## monoclinic hafnium oxide, V$_\text{Hf}$-Ti$_\text{Hf}$ associate
r²SCAN results
remark: the host may rearrange around Ti_Hf–v_Hf(-1); Ti_Hf–v_Hf can rearrange into a lower defect; the host may rearrange around v_Hf(-1)
E$_b$ for Ti$_\text{Hf}$ (q = 0) + V$_\text{Hf}$ (q = -1) -> (Ti$_\text{Hf}$-V$_\text{Hf}$) (q = -1) (positive means attraction): 0.42 eV

## RbMnCl$_3$ (rubidium manganese trichloride) [Pm$\bar{3}$m, cubic], (211) slab, top layer a half layer of Cl, then RbMnCl, from the bulk band edges
r2SCAN+U results
ionization potential (IP): 7.64 eV

## (010) InGa$_3$O$_6$ surface [P$\bar{1}$, triclinic], top layer O, then InGaO$_3$, from the bulk band edges
HSE results
ionization potential (IP): 7.72 eV

## (101) MgPd$_4$Au$_3$ surface [I4/mmm, tetragonal], top layer Pd, then Au and Pd and, on the other side, top layer Au, then Pd and Mg
r²SCAN results
mean E$_{surf}$: 1.55 J/m2
average of the principal surface stresses (mean of both faces, tension positive): 1.4 N/m

## (010) BaAl$_4$S$_7$ surface [Pmn2$_1$, orthorhombic], top layer Ba (out of BaS$_3$), then 3 S (out of BaS$_3$) and 2 Al, from the bulk band edges
HSE results
ionization potential (IP): 4.90 eV

## (001) Tl$_5$Te$_2$Cl surface [I4/mcm, tetragonal], top layer a half layer of Cl, then 2 Tl
r2SCAN+rVV10 results
displacement of surface chlorine atoms away from the middle of the slab: -0.30 Å

## (001) Sr$_2$ZnAsN surface [P2$_1$/m, monoclinic], top layer Sr, then As
r²SCAN results
displacement of surface strontium atoms away from the middle of the slab: -0.14 Å

## (110) Sr$_4$CaO$_5$ surface [I4/m, tetragonal], top layer SrO, then SrO and CaO, from the bulk band edges
HSE results
ionization potential (IP): 4.36 eV